First-principles data

- HfMoGe (Pnma), (001) surface, 12.4 Å film: HISS+SOC density of states within about 0.2 eV of the Fermi level 0.404 states/eV per atom
- Au2SiO3 (Cc): MACE-MPA-0 (machine-learned potential) volume 15.0 Å³/atom
- tetragonal GaCuTa4 (I422, #97), cobalt on the copper site, 1 in 4: r²SCAN+rVV10 substitution energy -0.28 eV
- PtPdF5 (C2/c), Ir substituting for Pt, 1 in 4: r2SCAN meta-GGA lattice constant a 7.794 Å, lattice constant b 11.32 Å, lattice constant c 5.324 Å, mean distance from the doped site to its 4 nearest neighbours 1.933 Å, change in volume per atom -1.651 %
- monoclinic IrZr2P (P21/m, #11), (010) surface, 5.7 Å film: DFT-LDA density of states within about 0.2 eV of the Fermi level 0.912 states/eV per atom
- Ga4AlSb5 (I-4m2), (100) surface, 4.3 Å film: HISS calculated smallest direct gap 1.759 eV [experiment: Al0.2Ga0.8Sb (alloy, F-43m): band gap = 0.94 eV (300 K, cast ingot, p-type 8.6e17 to 2.8e18 cm-3, optical)]
- monoclinic Sc3GeTe2 (C2/c, #15), (010) surface, 6.0 Å film: HSE06 hybrid DFT (remark: doubtful: it includes the strain energy of another functional's geometry) surface energy 1.41 J/m2
- Ge2N2O (Cmc21): HISS calculated widest gap near the Fermi level 5.662 eV, calculated gap between filled and empty levels 5.662 eV